We ran DFT (PBE) on a two-dimensional structure of Pt4SeS5Te2 (remark: doubtful: it includes the strain energy of another functional's geometry) and found that its ΔE_mix vs. isostructural 2D Pt2Se3Te and 2D Pt2S3Te is 7.459 meV per atom.